DFT (r2SCAN) run on Ag2Au6Ge (Cmmm, #65), neutral Au_Ag, 27-atom cell, from the pure elements (remark: doubtful: the cells may differ in a second way, such as a distortion that only some of them made, so their differences needn't come from the stated change) finished: E_form = 0.0 eV
hybrid DFT (HSE06) run on Al4Ir3Ru3Ti2 (Imm2, #44), neutral Vac_Ru (site 2 of 3), 24-atom cell, from the pure elements (remark: doubtful: it includes the strain energy of another functional's geometry) finished: E_form = 2.7 eV
DFT (r2SCAN) run on Rb2PtAs2 (C2/c), neutral Pt interstitial, 30-atom cell, from the pure elements finished: E_form = 0.9 eV
r²SCAN+SOC run on Pt3Au2 (P-3m1), neutral C interstitial, 35-atom cell, Au-rich (remark: doubtful) finished: E_form = 1.0 eV
r²SCAN+D3(BJ) run on CuTi3 (Pm-3n, #223), neutral Vac_Ti, 32-atom cell, Ti-rich finished: E_form = 2.4 eV
r²SCAN+D4 run on BiLaNa2Te4 (P2/m, #10), neutral Bi_i, 32-atom cell, from the pure elements finished: E_form = 2.4 eV
DFT (r2SCAN) run on Ba2AgCuTe2F2 (P-4m2), neutral Te vacancy, 32-atom cell, from the pure elements finished: E_form = 2.0 eV
hybrid DFT (HSE06) run on BaRh2Zn2 (I4/mmm), neutral Rh vacancy, 25-atom cell, from the pure elements (remark: doubtful: it includes the strain energy of another functional's geometry) finished: E_form = 0.6 eV
DFT (r2SCAN) run on AuCu2AlS4 (I-42m), neutral S-on-Au antisite, 32-atom cell, from the pure elements finished: E_form = 1.3 eV
DFT (LDA) run on BiInCa2N (P4/mmm, #123), neutral Ca_In, 30-atom cell, from the pure elements (remark: doubtful: it includes the strain energy of another functional's geometry) finished: E_form = -2.2 eV
r²SCAN+D3(BJ) run on Mo2WS6 (Cm, #8), neutral S_Mo, 36-atom cell, from the pure elements finished: E_form = 6.3 eV
DFT (LDA) run on Sn4In2PdSr2 (I4/mmm, #139), neutral In_Sn, 36-atom cell, from the pure elements (remark: doubtful: it includes the strain energy of another functional's geometry) finished: E_form = 0.0 eV